{"compound": "Hf4O", "space_group": "#64", "method": "r2SCAN meta-GGA", "ΔHf [eV per atom]": -1.2}
{"compound": "HoPd2Al3", "space_group": "P6/mmm", "method": "r2SCAN meta-GGA", "K0 [GPa]": 126}
{"compound": "Y3Cu11", "space_group": "#71", "method": "r²SCAN+rVV10", "mean atomic volume [A^3/atom]": 15}
{"compound": "defect chalcopyrite zinc gallium sulfide", "space_group": "#82", "observed": "density 3.8 g/cm³ (defect chalcopyrite, structure assignment uncertain)", "method": "r²SCAN+rVV10", "density ρ [g cm⁻³]": 3.84, "energy relative to competing phases [meV per atom]": -32, "E_coh per atom [eV per atom]": 3.74}